DFT results

Compound	Symmetry	Method	Remark	Result
HfZn<sub>22</sub>	Fd-3m, #227	r2SCAN meta-GGA	-	bulk elastic modulus 98 GPa
Nb3V4Sn2	P-3m1	r2SCAN meta-GGA	-	interband contribution to ε<sub>2</sub> at 0.5 eV 51; interband contribution to ε<sub>2</sub> at 0.75 eV 50; interband contribution to ε<sub>2</sub> at 1 eV 33; interband contribution to ε<sub>2</sub> at 1.25 eV 29; interband contribution to ε<sub>2</sub> at 1.5 eV 28; interband contribution to ε<sub>2</sub> at 2 eV 28
SrAuSi	P2<sub>1</sub>3, #198	r2SCAN meta-GGA	-	interband contribution to ε<sub>2</sub> at 3 eV 12; interband contribution to ε<sub>2</sub> at 5 eV 4.5
C<sub>15</sub>H<sub>13</sub>F	Cc, #9	r2SCAN+rVV10	-	valence-band separation E<sub>v1</sub> − E<sub>v2</sub> 0.00 eV
CsYbCl<sub>3</sub>	Pm-3m, #221	r2SCAN + SOC	-	spin splitting ΔE<sub>VB</sub> 0.00 meV; α (VB spin splitting) 0.00 eV Å; conduction-band spin splitting Δ<sub>c</sub> 0.00 meV; conduction-band spin-splitting constant α 0.00 eV Å
monoclinic Sm<sub>2</sub>SiO<sub>4</sub>Te	-	r2SCAN meta-GGA	-	average Sm Bader charge 2.14 e; average Si Bader charge 3.30 e; average O Bader charge -1.59 e; average Te Bader charge -1.22 e
Sm<sub>6</sub>TcO<sub>12</sub>	R-3, #148	HSE06 hybrid DFT	4f levels left out	computed band gap 1.62 eV
RbAmTe2	P63/mmc	HSE06 hybrid DFT	-	computed lowest direct bandgap 1.07 eV